Computed values

r²SCAN gives Ga substituting for Zn (site 2 of 2) in MgCdZnSe3 [P3m1] (1 in 6) a lattice parameter a of 4.204 Å, a length of lattice vector c of 20.55 Å, an average of the 4 shortest interatomic distances from the doping site of 2.622 Å and a ΔV_atom/V_atom of 1.195 %. r²SCAN gives a Sn dopant on an In site in ScInN2 [C2/c, no. 15] (1 out of 8) a lattice parameter a of 11.23 Å, a b lattice parameter of 6.482 Å, a length of lattice vector c of 5.607 Å, an average of the 6 shortest interatomic distances from the doping site of 2.260 Å and a ΔV_atom/V_atom of 0.143 %. r²SCAN gives an In dopant on a Zn site (8-fold site) in Au5AgZn4 [P4/mmm, no. 123] (1 out of 16) a lattice parameter a of 3.071 Å, a length of lattice vector c of 17.16 Å, an average of the 8 shortest interatomic distances from the doping site of 2.844 Å and a ΔV_atom/V_atom of 1.344 %. r²SCAN gives an As dopant on a Si site in Ge5Si [P31m, no. 157] (x_As = 25%) a lattice parameter a of 6.933 Å, a length of lattice vector c of 6.524 Å, an average of the 4 shortest interatomic distances from the doping site of 2.511 Å and a ΔV_atom/V_atom of 1.617 %.